With r2SCAN meta-GGA, we obtain for BiPd8Sb2 (P-1, No. 2) a ⟨q_Bader⟩(Pd) of -0.23 e, a ⟨q_Bader⟩(Bi) of 0.60 e and a ⟨q_Bader⟩(Sb) of 0.64 e.
With r2SCAN meta-GGA, we obtain for AlTa2C (R3m, No. 160) a ⟨q_Bader⟩(Ta) of 1.03 e, a ⟨q_Bader⟩(Al) of -0.11 e and a ⟨q_Bader⟩(C) of -1.95 e.
Calculations on CrZrSi (Pnma, No. 62) with r2SCAN meta-GGA yield a ⟨q_Bader⟩(Zr) of 1.39 e, a ⟨q_Bader⟩(Cr) of 0.28 e and a ⟨q_Bader⟩(Si) of -1.67 e.
With r2SCAN meta-GGA, we obtain for AlMgCsF6 (Imma, No. 74) a ⟨q_Bader⟩(Cs) of 0.94 e, a ⟨q_Bader⟩(Mg) of 1.80 e, a ⟨q_Bader⟩(Al) of 2.64 e and a ⟨q_Bader⟩(F) of -0.90 e.
With r2SCAN+U, we obtain for RhFeSr2O6 (R-3, No. 148) a ⟨q_Bader⟩(Sr) of 1.64 e, a ⟨q_Bader⟩(Fe) of 1.92 e, a ⟨q_Bader⟩(Rh) of 1.81 e and a ⟨q_Bader⟩(O) of -1.17 e.
With r2SCAN meta-GGA, we obtain for ZnRhBa2 (P2_1/m, No. 11) a ⟨q_Bader⟩(Ba) of 1.04 e, a ⟨q_Bader⟩(Rh) of -1.53 e and a ⟨q_Bader⟩(Zn) of -0.55 e.
Calculations on Ir3MnCa2 (R-3m, No. 166) with r2SCAN meta-GGA yield a ⟨q_Bader⟩(Ca) of 1.35 e, a ⟨q_Bader⟩(Mn) of 0.62 e and a ⟨q_Bader⟩(Ir) of -1.10 e.
Calculations on LaAg2SbSe4 (Imma) with r2SCAN+rVV10 yield a ⟨q_Bader⟩(Ag) of 0.41 e, a ⟨q_Bader⟩(La) of 1.81 e, a ⟨q_Bader⟩(Sb) of 0.97 e and a ⟨q_Bader⟩(Se) of -0.90 e.
With r2SCAN+rVV10, we obtain for calcium selenide (R3m, No. 160) a ⟨q_Bader⟩(Ca) of 1.49 e and a ⟨q_Bader⟩(Se) of -1.49 e.
With r2SCAN meta-GGA, we obtain for UThMgO6 (P-31c, No. 163) a ⟨q_Bader⟩(Mg) of 1.76 e, a ⟨q_Bader⟩(Th) of 2.86 e, a ⟨q_Bader⟩(U) of 2.98 e and a ⟨q_Bader⟩(O) of -1.27 e.
With r2SCAN+rVV10, we obtain for 4H(b)-tantalum diselenide a ⟨q_Bader⟩(Ta) of 1.67 e and a ⟨q_Bader⟩(Se) of -0.84 e.
With r2SCAN meta-GGA, we obtain for GaV4Nb (Cmmm, No. 65) a ⟨q_Bader⟩(Nb) of -0.01 e, a ⟨q_Bader⟩(V) of 0.23 e and a ⟨q_Bader⟩(Ga) of -0.93 e.
With r2SCAN meta-GGA, we obtain for AlAu2Ba6 (Immm, No. 71) a ⟨q_Bader⟩(Ba) of 0.88 e, a ⟨q_Bader⟩(Au) of -1.51 e and a ⟨q_Bader⟩(Al) of -1.98 e.
Calculations on KCu3P3O8F6 (C2/c) with r2SCAN+U yield a ⟨q_Bader⟩(K) of 0.92 e, a ⟨q_Bader⟩(Cu) of 1.40 e, a ⟨q_Bader⟩(P) of 3.90 e, a ⟨q_Bader⟩(O) of -1.49 e and a ⟨q_Bader⟩(F) of -0.81 e.
Calculations on AuCa2O2Cl (R-3m, No. 166) with r2SCAN meta-GGA yield a ⟨q_Bader⟩(Ca) of 1.58 e, a ⟨q_Bader⟩(Au) of 0.24 e, a ⟨q_Bader⟩(O) of -1.28 e and a ⟨q_Bader⟩(Cl) of -0.84 e.
Calculations on Au3Pt3Hf2 (R32, No. 155) with r2SCAN meta-GGA yield a ⟨q_Bader⟩(Hf) of 1.96 e, a ⟨q_Bader⟩(Pt) of -0.83 e and a ⟨q_Bader⟩(Au) of -0.48 e.
With r2SCAN meta-GGA, we obtain for Al3PdY3 (C2/m, No. 12) a ⟨q_Bader⟩(Y) of 1.54 e, a ⟨q_Bader⟩(Pd) of -2.46 e and a ⟨q_Bader⟩(Al) of -0.72 e.
With r2SCAN meta-GGA, we obtain for Cs3Ge9N2H6 (P2_1/c, No. 14) a ⟨q_Bader⟩(Cs) of 0.81 e, a ⟨q_Bader⟩(Ge) of -0.25 e, a ⟨q_Bader⟩(N) of -1.20 e and a ⟨q_Bader⟩(H) of 0.37 e.
Calculations on PdNi3TiZrHfAs4 (Pm, No. 6) with r2SCAN meta-GGA yield a ⟨q_Bader⟩(Hf) of 1.64 e, a ⟨q_Bader⟩(Zr) of 1.64 e, a ⟨q_Bader⟩(Ti) of 1.44 e, a ⟨q_Bader⟩(Ni) of -0.17 e, a ⟨q_Bader⟩(Pd) of -0.62 e and a ⟨q_Bader⟩(As) of -0.90 e.
With r2SCAN meta-GGA, we obtain for Cu5Ge2 (R3m, No. 160) a ⟨q_Bader⟩(Cu) of 0.02 e and a ⟨q_Bader⟩(Ge) of -0.06 e.
Calculations on Ga2ZnFeSr (P4/mmm, No. 123) with r2SCAN meta-GGA yield a ⟨q_Bader⟩(Sr) of 1.36 e, a ⟨q_Bader⟩(Fe) of -0.38 e, a ⟨q_Bader⟩(Zn) of -0.26 e and a ⟨q_Bader⟩(Ga) of -0.36 e.
With r2SCAN meta-GGA, we obtain for CaYB12 (Fm-3m) a ⟨q_Bader⟩(Ca) of 1.54 e, a ⟨q_Bader⟩(Y) of 1.98 e and a ⟨q_Bader⟩(B) of -0.29 e.
With r2SCAN meta-GGA, we obtain for π-Al9FeMg3Si5 a ⟨q_Bader⟩(Mg) of 1.60 e, a ⟨q_Bader⟩(Fe) of -5.39 e, a ⟨q_Bader⟩(Al) of 1.56 e and a ⟨q_Bader⟩(Si) of -2.70 e.
Calculations on EuNpP2O8 (P-1, No. 2) with r2SCAN+U yield a ⟨q_Bader⟩(Eu) of 2.05 e, a ⟨q_Bader⟩(Np) of 2.52 e, a ⟨q_Bader⟩(P) of 3.88 e and a ⟨q_Bader⟩(O) of -1.54 e.
With r2SCAN meta-GGA, we obtain for Sr6Ag2In (Immm) a ⟨q_Bader⟩(Ag) of -1.71 e and a ⟨q_Bader⟩(In) of -2.49 e.
Calculations on PtKCl6 (C2/c, No. 15) with r2SCAN+rVV10 yield a ⟨q_Bader⟩(K) of 0.88 e, a ⟨q_Bader⟩(Pt) of 1.11 e and a ⟨q_Bader⟩(Cl) of -0.33 e.
Calculations on CrAgGeS3 (Cmcm, No. 63) with r2SCAN meta-GGA yield a ⟨q_Bader⟩(Ag) of 0.34 e, a ⟨q_Bader⟩(Cr) of 1.41 e, a ⟨q_Bader⟩(Ge) of 0.88 e and a ⟨q_Bader⟩(S) of -0.88 e.
Calculations on BiHf8 (I4/mmm, No. 139) with r2SCAN meta-GGA yield a ⟨q_Bader⟩(Hf) of 0.19 e and a ⟨q_Bader⟩(Bi) of -1.37 e.
Calculations on AcNpO6H2 (P-1, No. 2) with r2SCAN meta-GGA yield a ⟨q_Bader⟩(Ac) of 2.43 e, a ⟨q_Bader⟩(Np) of 2.96 e, a ⟨q_Bader⟩(O) of -1.10 e and a ⟨q_Bader⟩(H) of 0.61 e.
Calculations on Ga6AgMg (Cmmm, No. 65) with r2SCAN meta-GGA yield a ⟨q_Bader⟩(Mg) of 1.59 e, a ⟨q_Bader⟩(Ag) of -0.42 e and a ⟨q_Bader⟩(Ga) of -0.19 e.
Calculations on Bi2Pt7YP2 (I4/mmm, No. 139) with r2SCAN meta-GGA yield a ⟨q_Bader⟩(Y) of 1.81 e, a ⟨q_Bader⟩(Pt) of -0.53 e, a ⟨q_Bader⟩(Bi) of 0.68 e and a ⟨q_Bader⟩(P) of 0.29 e.
With r2SCAN+rVV10, we obtain for PrNO5H2 (P2_1, No. 4) a ⟨q_Bader⟩(Pr) of 2.32 e, a ⟨q_Bader⟩(N) of 0.91 e, a ⟨q_Bader⟩(H) of 0.60 e and a ⟨q_Bader⟩(O) of -0.88 e.